First-principles data

LAK predicts that neutral V_{S} (next to 2 Bi and 1 Sb) in a sheet of BiSb3S3Te3 (20-atom cell) (remark: doubtful) has an electron affinity of 4.12 eV.

DFT-PBE gives Ga substituting for Pt in PtPd2 [P-3m1] (1 in 9) (remark: doubtful) a density of states within about 0.4 eV of the Fermi level of 1.330 states/eV per atom.

DFT-PBEsol gives a (001)-oriented monoclinic ZrO2 surface [P21/c] (7.8 Å film) a surface energy of 1.45 J/m2. Experimentally, ZrO2 (monoclinic, P21/c) has a mean surface energy of 1.9 J/m² (surface enthalpy, derived from calorimetric data).

DFT (LDA) predicts that AlNiPtAs [Pmn21] has a calculated band gap of 0.00 eV.